formula, symmetry, system, method, remark, result
tetragonal PbTiO3, P4mm, "Nb on Ti's site, in the growth that favours it most, with chemical potentials relative to the elements of -3.69 eV for Nb and -4.66 eV for Ti", r2SCAN with HSE06 band edges + a hydrogenic model with r2SCAN's band mass, not checked against measurements, "formation energy (charge 0, Fermi level at VBM) 1.24 eV"
tetragonal ordered Ge0.25Si0.75, P-4m2, "point defect Rh_Ge, atomically ordered alloy, growth limit most favourable to defect formation, rhodium and germanium chemical potentials of -1.72 and 0 eV, respectively, measured from the elements", r2SCAN with HSE06 band edges, the defect may not keep this charge in a larger cell; not checked against measurements, "formation energy (charge -2, Fermi level at VBM) 4.46 eV"
wurtzite AlN, -, "point defect Cd_Al, growth conditions chosen to minimise the dopant's formation energy, chemical potentials of 0 eV (Cd) and -2.23 eV (Al) referenced to the elements", r2SCAN with HSE06 band edges, not converged with the cell's size; not checked against measurements, "formation energy (charge -1, Fermi level at VBM) 5.50 eV; formation energy for EF in the middle of the band gap 2.70 eV"
hexagonal CdS, -, "point defect La_Cd, growth conditions chosen to minimise the dopant's formation energy, chemical potentials of -3.97 eV (La) and 0 eV (Cd) referenced to the elements", r2SCAN+rVV10 with HSE06 band edges, not checked against measurements, "formation energy (charge +1, Fermi level at VBM) -0.51 eV; formation energy for EF in the middle of the band gap 0.60 eV"